Computed values

Within HSE06 hybrid DFT, the neutral point defect V_S in CdMgSTe (I2₁2₁2₁) (32-site supercell) is found to have a calculated largest energy gap near the Fermi level of 1.841 eV and a calculated HOMO-LUMO gap of 1.841 eV.